V3Ag (Pm-3m, No. 221), P = 2.5 GPa by LDA (VWN) -> N(E) within ~0.2 eV of EF 1.666 states/eV per atom, mean Fermi speed 2.418 10⁵ m/s
CrZr2NbN4 (I-4m2, No. 119), ↑↓↑↓ spin stacking of (101) planes by OFR2 -> N(E) within ~0.4 eV of EF 0.390 states/eV per atom, maximum local spin moment 2.803 Bohr magnetons
hexagonal MnFeGe, [1-100] axis strained uniaxially by +2% by MACE-MPA-0 (machine-learned potential) -> V/N 12.5 A^3/atom
La2Pd3CuGa4 (P-4m2, No. 115), [100] axis strained uniaxially by -0.8% by PET-OMAD-S (machine-learned potential) -> V/N 18.9 A^3/atom